Q: What does r²SCAN give for TiNb2Ge2 (P4/mbm)?
A: The DOS within ~0.2 eV of E<sub>F</sub> is 0.310 states/eV per atom.

Q: What does GGA-PBEsol give for CdSnCl<sub>6</sub> (R-3)?
A: The min. optical phonon freq. at Γ (imag. as negative) is 62.25 cm⁻¹, the average high-frequency dielectric constant is 4.175 and the directionally averaged long-wavelength refractive index is 2.043.

Task: estimate the PBEsol+U result for a (110) thin film of LaPt (about 13 Å thick).
Answer: electron work function 3.3 eV

Q: What does PET-OMat-S (machine-learned potential) give for V<sub>5</sub>CrC<sub>4</sub> (Cm)?
A: The formation energy from the elements is -0.5 eV per atom.

Task: estimate the vdW-DF2 result for In<sub>4</sub>AlGaAs<sub>4</sub>Sb<sub>2</sub> (C2/m).
Answer: DOS within ~0.4 eV of E<sub>F</sub> 0.477 states/eV per atom

Q: What does HSE give for As on the Co site in γ′-TaCo<sub>3</sub> (1 in 24)?
A: The DOS within ~0.4 eV of E<sub>F</sub> is 0.371 states/eV per atom.

Q: What does MACE-MPA-0 (machine-learned potential) give for CsAg3Te2 (C2/m) (remark: doubtful: it relaxed to a cell whose proportions differ from the given one's by over 8%)?
A: The isotropic shear modulus μ (Hill approximation) is 6.22 GPa, the aggregate Young's modulus Y (VRH) is 15.97 GPa, the single-crystal elastic constant C11 is 22.30 GPa, the single-crystal elastic constant C12 is 7.22 GPa, the single-crystal elastic constant C13 is 9.19 GPa and the single-crystal elastic constant C33 is 15.99 GPa.

Q: What does HSE give for Sn on the Ta site (next to 4 Ga, 8 Ta and 3 Zr) in ZrTa<sub>3</sub>Ga<sub>2</sub> (Fmm2) (1 in 18)?
A: The DOS within ~0.4 eV of E<sub>F</sub> is 0.366 states/eV per atom.

Q: What does HSE give for the ordered Hf<sub>0.4</sub>Zr<sub>0.6</sub>C (100) surface (C2/m) (9.5 Å film)?
A: The electron work function is 3.5 eV.

Task: estimate the WC result for the NiCu<sub>5</sub>Al<sub>4</sub> (010) surface (Cm) (6.1 Å film).
Answer: electron work function 4.5 eV

Q: What does PET-OMat-S (machine-learned potential) give for IrPt3 (P4/nmm)?
A: The formation energy from the elements is 0.0 eV per atom.

Task: estimate the r²SCAN result for Zr on the Nb site in TaNb<sub>2</sub>Mo<sub>5</sub> (I4/mmm) (1 in 8).
Answer: DOS within ~0.4 eV of E<sub>F</sub> 0.591 states/eV per atom

Task: estimate the GGA-PBEsol result for Sr4MgZnSb4 (Cm).
Answer: average volume per atom 32 Å3/atom

Q: What does GGA-PBEsol give for the SrGaAlS<sub>4</sub> (101) surface (P4/nbm) (9.2 Å film)?
A: The EA is 3.6 eV.

Task: estimate the SOGGA result for Au<sub>5</sub>Cu (Cmmm) (remark: doubtful: it includes the strain energy of another functional's geometry).
Answer: formation energy from the elements 0.0 eV per atom

Task: estimate the HSE result for Zr<sub>6</sub>AuSn<sub>2</sub> (P31m).
Answer: DOS within ~0.4 eV of E<sub>F</sub> 0.683 states/eV per atom

Q: What does HSE give for CaScHf<sub>2</sub>N<sub>4</sub> (Imma) (remark: doubtful: it includes the strain energy of another functional's geometry)?
A: The formation energy from the elements is -1.8 eV per atom.

Task: estimate the r²SCAN result for the MnPt<sub>2</sub>Zn<sub>8</sub> (010) surface (Immm) (10.5 Å film) (remark: not the ground state).
Answer: DOS within ~0.2 eV of E<sub>F</sub> 0.333 states/eV per atom and maximum atom-resolved spin moment 4.108 Bohr magnetons

Task: estimate the GGA-PBEsol result for the AgCu<sub>5</sub> (110) surface (Amm2) (4.4 Å film).
Answer: electron work function 4.4 eV

Q: What does r²SCAN+rVV10 give for Cl on the Se site (site 2 of 2) in Pt<sub>3</sub>Se<sub>4</sub> (R-3m) (1 in 16)?
A: The lattice constant a is 3.735 Å, the lattice parameter c is 34.84 Å, the average nearest-neighbor distance at the 3-coordinate dopant site is 2.506 Å and the ΔV/V (per-atom volumes) is 0.261 %.

Q: What does r²SCAN give for Ca<sub>2</sub>Pd<sub>2</sub>Bi (P4/mbm)?
A: The average volume per atom is 23 Å3/atom.

Task: estimate the HSE result for Zn on the Ta site (site 1 of 2) in triclinic bismuth tantalate (1 in 4).
Answer: lattice constant a 5.334 Å, b 7.838 Å, lattice parameter c 7.597 Å, average nearest-neighbor distance at the 6-coordinate dopant site 2.154 Å and ΔV/V (per-atom volumes) -4.372 %

Q: What does MVS give for Se substituting for Cl in CrFCl2 (Immm) (1 in 16)?
A: The total spin moment m<sub>s</sub> of the cell is 1.003 Bohr magnetons and the maximum atom-resolved spin moment is 2.916 Bohr magnetons.

Task: estimate the GGA-PBEsol result for the SrAg<sub>5</sub>In (100) surface (I-4m2) (3.6 Å film).
Answer: electron work function 4.3 eV

Q: What does HSE give for the Ca<sub>2</sub>LaAg<sub>2</sub>Ge<sub>2</sub> (11-20) surface (R-3m) (11.4 Å film)?
A: The computed VBM–CBM gap is 0.0 eV.

Task: estimate the PET-OMat-S (machine-learned potential) result for the LaPd<sub>4</sub>Ge<sub>2</sub> (001) surface (P4<sub>2</sub>/mnm) (9.8 Å film).
Answer: surface formation energy 1.2 J m⁻²

Q: What does DFT-LDA give for a neutral Zn monovacancy (5-fold site) in Sr<sub>2</sub>Zn<sub>3</sub>Ga<sub>5</sub> (P-4m2) (30-atom cell, from the pure elements) (remark: doubtful: it includes the strain energy of another functional's geometry)?
A: The ΔE<sub>f</sub> is 1.4 eV.

Q: What does r²SCAN+D3(BJ) give for W<sub>2</sub>VMoS<sub>2</sub>Te<sub>5</sub>Se (P1)?
A: The mean V–neighbor distance (6 nearest neighbors) is 2.591 Å.

Q: What does rVV10 give for a 2D sheet of DySBr (Pmmn) (2 layers)?
A: The mean nearest-neighbour (NN) spacing is 2.775 Å, the thickness between the outermost atoms is 14.25 Å and the average layer-to-layer distance is 7.980 Å.

Q: What does r²SCAN give for a neutral N monovacancy (site 1 of 4) in Ga<sub>3</sub>B<sub>5</sub>N<sub>4</sub>As<sub>4</sub> (Cm) (32-atom cell)?
A: The mean outward displacement of first-shell atoms from the defect site is 0.244 Å and the displacement d<sub>max</sub> of the most displaced host atom is 0.646 Å.

Task: estimate the BEEF-vdW result for neutral antisite Ta on the Co sublattice in TaRhCoZn (F-43m) (32-atom cell, from the pure elements) (remark: doubtful: it includes the strain energy of another functional's geometry).
Answer: ΔE<sub>f</sub> 1.6 eV

Task: estimate the DFT-LDA result for a 2D sheet of ScInSnF<sub>6</sub> (P3) (1 layer) (remark: doubtful).
Answer: ionisation energy 8.1 eV